* gallium aluminum nitride GaAlN2 (#31): PET-OMAD-S+D3(BJ) (machine-learned potential) heat of formation -1.1 eV per atom
* AuIn intermetallic (#123), (110) surface, 15.6 Å film: PBEsol work function Φ 4.4 eV